Computed values

According to r²SCAN molecular dynamics, the recoil ejection of OH from the surface of clean amorphous HfO2 after addition of HBr at 0.8 nm⁻² (8.44 eV center-of-mass recoil of OH along the outward normal, with its O atom 1.17 Å below the highest atom and 2 O-Hf bonds to the substrate, cell area 1.19 nm², T = 0 K, one trajectory) (remark: a learned potential made the glass) has a restoring force on OH at 5.62 fs of 3.15 eV/Å, a restoring force on OH at 11.84 fs of 3.51 eV/Å, a restoring force on OH at 17.74 fs of 3.01 eV/Å, a restoring force on OH at 25.74 fs of 2.22 eV/Å, a restoring force on OH at 36.02 fs of 1.72 eV/Å and a restoring force on OH at 47.8 fs of 0.82 eV/Å.